DFT results

| crystal | space group | system | theory | theoretical electronic band gap [eV] | experiment |
|---|---|---|---|---|---|
| InAlMo2O8 | P-3m1 | +1% biaxial strain in the (0001) plane | hybrid DFT (HSE06) | 4.07 | - |
| Li1 Na1 Ra1 Se4 Sn1 | I-4, #82 | +3.6% strain applied along the [001] axis | DFT (PBEsol) | 1.88 | - |
| BeZn3Se4 | Pm | +2.4% biaxial strain in the (010) plane, other dimensions held | hybrid DFT (HSE06) | 2.60 | - |
| Cu2 S3 Se1 Si1 Sr1 | P1, #1 | +1.6% isotropic strain within the (001) plane | hybrid DFT (HSE06) | 2.65 | - |
| Br6 Cs1 Nb1 | R-3m, #166 | - | DD-r2SCANH | 3.22 | - |
| rhombohedral Bi | R-3m | +1.6% biaxial strain in the (11-20) plane, other dimensions held | hybrid DFT (HSE06) | 0.00 | unstrained Bi (R-3m): smallest direct gap = 0.01 eV (semimetal, gap at L point, approximate) |
| ZrSn2Ga | I4/mmm | - | HSEsol | 0.00 | - |
| Cu1 Ta1 Ti1 | P4/nmm, #129 | - | hybrid DFT (HSE06) | 0.00 | - |
| Cs4 F1 H3 | I4/mmm, #139 | - | hybrid DFT (HSE06) | 3.40 | - |
| Ga2 Hf1 Pt4 Y1 | P-6m2, #187 | - | sX-LDA | 0.00 | - |
| Ni1 Pd1 Pt2 V2 | Pmm2, #25 | - | hybrid DFT (HSE06) | 0.00 | - |
| O2 Se1 | P4_2/mbc, #135 | shear strain of +2.25% between the [110] and [001] directions | evGW0@PBEsol | 5.64 | - |
| SrRhGe3 | I4mm | at 5 GPa | HSE12 | 0.00 | - |
| Cl6 Si1 Tl2 | Fm-3m, #225 | - | hybrid DFT (HSE06) | 4.51 | - |
| ZnIn2GeN4 | I-42m | - | PBE0 | 2.27 | - |
| γ-H4NBr | P4/nmm | - | DFT (LDA) | 4.46 | - |
| Tl2H2I3Br | Fmm2 | +0.5% biaxial strain in the (001) plane | hybrid DFT (HSE06) | 2.96 | - |
| C1 Nb1 Zr1 | P-62m, #189 | - | PBEsol+DMFT | 0.00 | - |
| ZrIrCuZn | I-4m2 | - | vdW-DF-cx | 0.00 | - |
| Na2CuAg3Cl6 | C2 | -3.6% biaxial strain in the (100) plane | DFT (PBEsol) | 1.04 | - |
| Al3NPAs | Imm2 | - | LDA (VWN) | 0.42 | - |
| LaTlSTe | R3m | - | hybrid DFT (HSE06) | 2.11 | - |
| Se1 Te7 W4 | Cm, #8 | - | hybrid DFT (HSE06) | 1.20 | - |
| Ba3CaTa2O9 | P-3m1 | - | DFT (r2SCAN) | 3.86 | - |
| CuAgGa2Se2Te2 | P1 | on the lattice of CuAgAl2Se2Te2 | HISS | 1.75 | - |
| Pd2 Pt1 | P-3m1, #164 | - | optB88-vdW | 0.00 | - |
| PbCd2ZnSe4 | Pm | - | hybrid DFT (HSE06) | 1.30 | - |
| Li1 Mg1 Rb1 S2 | I-4m2, #119 | in the CsLiMgS2 lattice | LAK | 3.85 | - |
| Ag1 Al1 Cu2 | P4mm, #99 | - | HSE12s+SOC | 0.00 | - |
| In4P2AsSb | P3m1 | -3% biaxial strain in the (0001) plane | DFT (PBEsol) | 0.00 | - |
| chalcopyrite-type ZnGeP2 | - | +2.4% isotropic strain within the (001) plane | hybrid DFT (HSE06) | 1.76 | unstrained ZnGeP2 (chalcopyrite, I-42d): band gap = 2.1 eV |
| Cd1 P1 Sb1 | P1, #1 | - | r2SCAN+SOC | 0.51 | - |